LAK on r2SCAN geometries predicts that an O atom (bonded to 2 In and 1 Ga at 1.82 to 2.19 Å) in indium gallium oxide (amorphous, 2 In per 1 Ga) (quenched structure 4, no defects) (remark: such values missed their lab check; a learned potential made the glass) has an electric quadrupole coupling constant C_Q of the O-17 nucleus of 4.87 MHz.
HSE06 on r2SCAN geometries gives an O atom (bonded to 1 In and 3 Zn; 2.88 Å from the defect) at an O vacancy holding two H (charge 0; as two H on metals; the missing O was bonded to 3 In; nearest metals In at 1.9 Å, In at 2.3 Å, In at 2.4 Å, Zn at 3.2 Å and Zn at 3.3 Å) in indium zinc oxide (amorphous, 1 In per 1 Zn) (remark: such values missed their lab check; a learned potential made the glass; includes a lasting rearrangement of the glass) an electric quadrupole coupling constant C_Q of the O-17 nucleus of 1.36 MHz.
r2SCAN with semicore states predicts that an O atom (bonded to 3 In at 2.05 to 2.10 Å) in indium gallium oxide (amorphous, 3 In per 1 Ga) (quenched structure 7, no defects) (remark: such values missed their lab check; a learned potential made the glass) has an electric quadrupole coupling constant C_Q of the O-17 nucleus of 4.47 MHz.
LAK on r2SCAN geometries gives an O atom (bonded to 2 In and 2 Zn; 3.68 Å from the defect) at interstitial H (charge +1; as a hydroxyl; nearest metals Zn at 2.3 Å, In at 2.5 Å, In at 2.6 Å, In at 2.8 Å and In at 2.9 Å) in indium zinc oxide (amorphous, 1 In per 2 Zn) (remark: such values missed their lab check; a learned potential made the glass) an electric quadrupole coupling constant C_Q of the O-17 nucleus of 2.70 MHz.
DFT (r2SCAN) gives an O atom (bonded to 2 In and 2 Zn; 3.00 Å from the defect) at interstitial H (charge -1; as a hydroxyl; nearest metals Zn at 2.4 Å, Zn at 2.4 Å, Zn at 2.6 Å, Zn at 2.8 Å and In at 2.9 Å) in amorphous In-Zn oxide (In:Zn = 1:5) (remark: such values missed their lab check; a learned potential made the glass; it may ionize in a larger cell; metals trap two of the electrons, and in HSE06 such forms are almost never as stable as charge +1) an electric quadrupole coupling constant C_Q of the O-17 nucleus of 2.97 MHz and an asymmetry η_Q of the quadrupole coupling tensor of 0.05.
r2SCAN with semicore states predicts that an O atom (bonded to 1 In, 1 Ga and 2 Zn at 1.84 to 2.29 Å) in non-crystalline In–Ga–Zn oxide with [In]:[Ga]:[Zn] = 3:2:1 (quenched structure 5, no defects) (remark: such values missed their lab check; a learned potential made the glass) has an electric quadrupole coupling constant C_Q of the O-17 nucleus of 2.52 MHz.
DFT (r2SCAN) gives an O atom (neighbours Ga at 1.90 Å (which has 5 O), Zn at 1.95 Å (4 O), In at 2.13 Å (5 O), Zn at 2.48 Å (4 O); 2.6 Å from the defect) at an O vacancy holding two H (charge 0; as two H on metals; the missing O was bonded to 3 In and 1 Zn; nearest metals Zn at 2.3 Å, In at 2.3 Å, In at 2.4 Å, In at 2.5 Å and In at 3.0 Å) in non-crystalline In–Ga–Zn oxide with [In]:[Ga]:[Zn] = 1:3:6 (remark: such values missed their lab check; a learned potential made the glass) an electric quadrupole coupling constant C_Q of the O-17 nucleus of 2.99 MHz and an asymmetry η_Q of the quadrupole coupling tensor of 0.30.
HSE06 on r2SCAN geometries predicts that an O atom (bonded to 4 In; 3.27 Å from the defect) at an O vacancy (charge 0; the missing O was bonded to 4 In; nearest metals In at 2.0 Å, In at 2.0 Å, In at 2.5 Å, In at 2.6 Å and In at 3.3 Å) in indium zinc oxide (amorphous, 2 In per 1 Zn) (remark: such values missed their lab check; a learned potential made the glass; it may ionize in a larger cell; includes a lasting rearrangement of the glass) has an electric quadrupole coupling constant C_Q of the O-17 nucleus of 2.34 MHz.